Computed values

According to r2SCAN on PBEsol geometries, Ir₃₅Si₆₅ with an amorphous structure (generated by melt quenching) (remark: a learned potential made the glass) has an approximate Ir contribution to the projected density of states at the Fermi level of 70 % and an approximate Si contribution to the projected density of states at the Fermi level of 30 %.
According to r2SCAN on PBEsol geometries, random vacancies on the Mo sublattice of molybdenum disilicide (I4/mmm) (17% of Mo sites, equivalent to 5.8 per 100 total lattice sites) has an approximate Mo share of the projected DOS at the Fermi level of 68 % and an approximate Si share of the projected DOS at the Fermi level of 32 %.
According to r2SCAN on PBEsol geometries, B atoms randomly occupying interstitial sites in copper (Fm3̄m) (2.9 defects per 100 lattice sites) has an approximate Cu share of the projected DOS at the Fermi level of 98 % and an approximate B share of the projected DOS at the Fermi level of 2 %.
At the r2SCAN on PBEsol geometries level, aluminum atoms randomly occupying nickel lattice sites in Ni₂Al₃ (P3̄m1) (15% of Ni sites, equivalent to 6.0 per 100 total lattice sites) shows an approximate Al share of the projected DOS at the Fermi level of 21 % and an approximate Ni share of the projected DOS at the Fermi level of 79 %.
According to r2SCAN on PBEsol geometries, random vacancies on the Ni sublattice of nickel monoaluminide (Pm3̄m) (24% of Ni sites, equivalent to 11.8 per 100 total lattice sites) has an approximate Ni share of the projected DOS at the Fermi level of 87 % and an approximate Al share of the projected DOS at the Fermi level of 13 %.
At the r2SCAN on PBEsol geometries level, antisite disorder in WSi2 (I4/mmm) (long-range order parameter 0.90, where 1 is ordered and 0 random) shows an approximate W share of the projected DOS at the Fermi level of 76 % and an approximate Si share of the projected DOS at the Fermi level of 24 %.
According to r2SCAN on PBEsol geometries, randomly placed Hf vacancies in HfN (Fm-3m) (12.0 per 100 lattice sites, or 24% of the Hf sites) has an approximate Hf share of the projected DOS at the Fermi level of 77 % and an approximate N share of the projected DOS at the Fermi level of 23 %.
According to r2SCAN on PBEsol geometries, chlorine atoms randomly occupying nitrogen lattice sites in tantalum nitride (Fm3̄m) (12% of N sites, equivalent to 5.8 per 100 total lattice sites) (remark: the perfect host distorts too; the lattice partly rebuilt itself on relaxing; a cell changed shape, which a film might not allow) has an approximate Ta share of the projected DOS at the Fermi level of 88 %, an approximate N share of the projected DOS at the Fermi level of 11 % and an approximate Cl share of the projected DOS at the Fermi level of 1 %.
At the r2SCAN on PBEsol geometries level, random vacancies on the Si sublattice of titanium disilicide (Fddd) (4% of Si sites, equivalent to 2.9 per 100 total lattice sites) shows an approximate Ti share of the projected DOS at the Fermi level of 83 % and an approximate Si share of the projected DOS at the Fermi level of 17 %.
At the r2SCAN on PBEsol geometries level, amorphous YAl (melt-quenched) (remark: even the perfect host changes shape in PBEsol, so it may not keep this structure; a learned potential made the glass) shows an approximate Y contribution to the projected density of states at the Fermi level of 90 % and an approximate Al contribution to the projected density of states at the Fermi level of 10 %.
According to r2SCAN on PBEsol geometries, O atoms randomly occupying interstitial sites in platinum silicide (Pnma) (3.0 defects per 100 lattice sites) (remark: the perfect host distorts too; many defects may have changed form on relaxing) has an approximate Si share of the projected DOS at the Fermi level of 21 %, an approximate Pt share of the projected DOS at the Fermi level of 78 % and an approximate O share of the projected DOS at the Fermi level of 1 %.
At the r2SCAN on PBEsol geometries level, oxygen atoms randomly occupying nitrogen lattice sites in ditantalum nitride (P3̄m1) (36% of N sites, equivalent to 12.1 per 100 total lattice sites) (remark: a cell changed shape, which a film might not allow) shows an approximate Ta share of the projected DOS at the Fermi level of 94 %, an approximate N share of the projected DOS at the Fermi level of 5 % and an approximate O share of the projected DOS at the Fermi level of 2 %.
According to r2SCAN on PBEsol geometries, silicon atoms randomly occupying titanium lattice sites in titanium (P6₃/mmc) (12.0 defects per 100 lattice sites) has an approximate Ti share of the projected DOS at the Fermi level of 99 % and an approximate Si share of the projected DOS at the Fermi level of 1 %.
At the r2SCAN on PBEsol geometries level, random vacancies on the N sublattice of titanium nitride (Fm3̄m) (6% of N sites, equivalent to 2.9 per 100 total lattice sites) shows an approximate Ti share of the projected DOS at the Fermi level of 90 % and an approximate N share of the projected DOS at the Fermi level of 10 %.
According to r2SCAN on PBEsol geometries, N atoms randomly occupying interstitial sites in ruthenium aluminide (Pm3̄m) (6.1 defects per 100 lattice sites) has an approximate Ru share of the projected DOS at the Fermi level of 98 %, an approximate Al share of the projected DOS at the Fermi level of 0.0 % and an approximate N share of the projected DOS at the Fermi level of 2 %.
According to r2SCAN on PBEsol geometries, random vacancies on the Si sublattice of yttrium monosilicide (Cmcm) (12% of Si sites, equivalent to 6.2 per 100 total lattice sites) (remark: run without spin, though such a defect may be magnetic) has an approximate Y share of the projected DOS at the Fermi level of 90 % and an approximate Si share of the projected DOS at the Fermi level of 10 %.
According to r2SCAN on PBEsol geometries, random vacancies on the Ca sublattice of Al₂Ca (Fd3̄m) (18% of Ca sites, equivalent to 5.9 per 100 total lattice sites) has an approximate Ca share of the projected DOS at the Fermi level of 39 % and an approximate Al share of the projected DOS at the Fermi level of 61 %.
According to r2SCAN on PBEsol geometries, O atoms randomly occupying interstitial sites in scandium trialuminide (Pm3̄m) (2.9 defects per 100 lattice sites) has an approximate Sc share of the projected DOS at the Fermi level of 69 %, an approximate Al share of the projected DOS at the Fermi level of 29 % and an approximate O share of the projected DOS at the Fermi level of 1 %.
According to r2SCAN on PBEsol geometries, random vacancies on the Rh sublattice of rhodium silicide (Pnma) (24% of Rh sites, equivalent to 12.0 per 100 total lattice sites) has an approximate Si share of the projected DOS at the Fermi level of 18 % and an approximate Rh share of the projected DOS at the Fermi level of 82 %.
According to r2SCAN on PBEsol geometries, titanium atoms randomly occupying silicon lattice sites in titanium monosilicide (Pnma) (24% of Si sites, equivalent to 12.0 per 100 total lattice sites) (remark: run without spin, though such a defect may be magnetic; the lattice partly rebuilt itself on relaxing; a cell changed shape, which a film might not allow) has an approximate Ti share of the projected DOS at the Fermi level of 98 % and an approximate Si share of the projected DOS at the Fermi level of 2 %.
At the r2SCAN on PBEsol geometries level, random vacancies on the Al sublattice of IrAl (Pm3̄m) (6% of Al sites, equivalent to 2.8 per 100 total lattice sites) shows an approximate Ir share of the projected DOS at the Fermi level of 97 % and an approximate Al share of the projected DOS at the Fermi level of 3 %.
According to r2SCAN on PBEsol geometries, Al₅W with an amorphous structure (generated by melt quenching) (remark: a learned potential made the glass) has an approximate Al contribution to the projected density of states at the Fermi level of 31 % and an approximate W contribution to the projected density of states at the Fermi level of 69 %.
At the r2SCAN on PBEsol geometries level, randomly placed O atoms on C sites in TiC (Fm-3m) (12.0 per 100 lattice sites, or 24% of the C sites) shows an approximate Ti share of the projected DOS at the Fermi level of 88 %, an approximate C share of the projected DOS at the Fermi level of 8 % and an approximate O share of the projected DOS at the Fermi level of 4 %.
At the r2SCAN on PBEsol geometries level, phosphorus atoms randomly occupying ruthenium lattice sites in ruthenium (P6₃/mmc) (3.1 defects per 100 lattice sites) shows an approximate Ru share of the projected DOS at the Fermi level of 100 % and an approximate P share of the projected DOS at the Fermi level of 0.0 %.